DFT results

## wurtzite AlN(0001) sandwiched between short-circuited Ru(0001) electrodes, 16 cation planes thick, hcp Ru strained to fit the film, abrupt single-domain model, at the interface that the polarization points toward
r2SCAN+rVV10 results
remark: not checked against measurements
areal density of Al(film)–Ru(electrode) contacts: 24.0 per nm²
smallest interatomic separation between film-side Al and electrode-side Ru: 2.62 Å
mean separation of film Al and electrode Ru atoms in contact across the interface: 2.86 Å